Simulation summary

compound; symmetry; system; functional; remark; result
Cs4KCuO2Se; P4/mmm; Br substituting for Se, 1 in 4; DFT-r2SCAN; doubtful: the moment doesn't fit the electron count, so bands are partly filled on this k-mesh; "total magnetic moment per cell 0.750 Bohr magnetons; maximum spin magnetic moment on a single atom 0.006 Bohr magnetons"
WMo2Se2Te4; P-6m2; As substituting for Te (site 2 of 2), 1 in 16; DFT-r2SCAN; -; "total magnetic moment per cell 1 Bohr magnetons; maximum spin magnetic moment on a single atom 0.172 Bohr magnetons"
PdZnF6; R-3, No. 148; Zn-site Ga, 1-in-4 replacement; vdW-DF2; -; "total magnetic moment per cell 1 Bohr magnetons; maximum spin magnetic moment on a single atom 0.210 Bohr magnetons"
CdHg2SeTe2; I-4m2, No. 119; Te-site Sb, 1-in-10 replacement; N12; doubtful; "total magnetic moment per cell 0.378 Bohr magnetons; maximum spin magnetic moment on a single atom 0.037 Bohr magnetons"
KAg3CdC6N6; P312, No. 149; neutral N vacancy defect, cell size N_atoms = 34; DFT-PBEsol; -; "total magnetic moment per cell 1 Bohr magnetons; maximum spin magnetic moment on a single atom 0.570 Bohr magnetons"
NaBiHf2O6; C2/m; Lu substituting for Hf, 1 in 6; DFT-PBEsol; -; "total magnetic moment per cell 1 Bohr magnetons; maximum spin magnetic moment on a single atom 0.234 Bohr magnetons"
β-B3Si; -; B-site Cr (site 2 of 4), 1-in-24 replacement; DFT-r2SCAN; -; "total magnetic moment per cell 3 Bohr magnetons; maximum spin magnetic moment on a single atom 2.486 Bohr magnetons"
chalcopyrite silver aluminum selenide; -; Ag-site Ni, 1-in-8 replacement; DFT-r2SCAN; -; "total magnetic moment per cell 0.997 Bohr magnetons; maximum spin magnetic moment on a single atom 0.893 Bohr magnetons"
SbTe; P-3m1, No. 164; Sb-site Mo (site 1 of 3), 1-in-18 replacement; DFT (LDA); -; "total magnetic moment per cell 2.999 Bohr magnetons; maximum spin magnetic moment on a single atom 1.981 Bohr magnetons"
Rb3KZn2Ge2; Pm; neutral H interstitial, 32-atom cell; DFT-HSE06; doubtful; total magnetic moment per cell 1 Bohr magnetons
vanadium(II) bromide (VBr2); P-3m1, No. 164; neutral He interstitial defect, cell size N_atoms = 27; rVV10; not the ground state; "total magnetic moment per cell 27 Bohr magnetons; maximum spin magnetic moment on a single atom 2.692 Bohr magnetons"
YSc2In3N6; Cm, No. 8; neutral Sc vacancy defect (site 1 of 2), cell size N_atoms = 24; DFT-r2SCAN; -; "total magnetic moment per cell 3.001 Bohr magnetons; maximum spin magnetic moment on a single atom 0.373 Bohr magnetons"
cesium tetrafluoroaluminate (CsAlF4); P-62m, No. 189; Al-site Si, 1-in-6 replacement; DFT-PBEsol; doubtful; "total magnetic moment per cell 0.333 Bohr magnetons; maximum spin magnetic moment on a single atom 0.008 Bohr magnetons"
chalcopyrite copper indium telluride; -; Cu-site Ga, 1-in-8 replacement; DFT-HSE06; doubtful; total magnetic moment per cell 0.000 Bohr magnetons
monoclinic lanthanum tantalate; -; La-site K, 1-in-4 replacement; optPBE-vdW; doubtful: the cell isn't fully relaxed; "total magnetic moment per cell 1.999 Bohr magnetons; maximum spin magnetic moment on a single atom 0.266 Bohr magnetons"
spinel ZnGa2O4; Fd-3m; Nb substituting for Zn, 1 in 4; r2SCAN+rVV10; doubtful: the moment doesn't fit the electron count, so bands are partly filled on this k-mesh; "total magnetic moment per cell 2.116 Bohr magnetons; maximum spin magnetic moment on a single atom 1.125 Bohr magnetons"